First-principles data

With AM05, we obtain for PtAu2 (C2/m) (+2.4% uniaxial strain along [100], other dimensions held) a density of electronic states g(E) within roughly 0.2 eV on either side of the Fermi level of 0.531 states/eV per atom.

With MACE-MPA-0 (machine-learned potential), we obtain for TaNi2Cu (I4/mmm) a bulk modulus of 201 GPa.

Measurements on GaN (P63mc) find a thermal conductivity of 2 W/(cm K) (300 K) and a thermal conductivity of 2 W/(cm K), or 200 W/(m K) (single crystal, 1e+18 carriers per cm³, in the basal plane, 298 K, n-type, laser flash). With r2SCAN meta-GGA, we obtain for GaN (R3m, no. 160) a wavenumber of the lowest-lying optical phonon at the Brillouin zone centre (negative if imaginary) of 90.29 cm^-1, a mean κ_lat (T = 300 K) of 163.9 W/mK, a 300 K lattice thermal conductivity (LTC) transverse to the c axis of 176.9 W/mK and a lattice thermal conductivity (κxx + κyy + κzz)/3 at 300 K with one isotope per element of 221.7 W/mK.

With DFT (PBEsol), we obtain for Cr3Fe3Ir2N2 (Fmmm) (remark: doubtful: the cell and its end members may not have kept one structure) a ΔH_mix relative to Cr₃IrN (Pm-3m) and Fe₃IrN (Pm-3m) of -23.48 meV per atom.

With HSE06 hybrid DFT, we obtain for Sr₂Zn₂Al (Immm, no. 71) a theoretical bandgap of 0.00 eV.

With r2SCAN meta-GGA, we obtain for ordered Cd₀.₅Hg₀.₅S₀.₅Te₀.₅ (R3m, no. 160) a ΔHf of -0.42 eV atom⁻¹.

Calculations on GaAl4N5 (I4/m) (+0.5% uniaxial strain along [001]) with HSE06 hybrid DFT yield a theoretical bandgap of 4.79 eV.

Calculations on Ag₂SCl₆ (C2/m, no. 12) with HSE06 hybrid DFT yield a theoretical bandgap of 2.82 eV.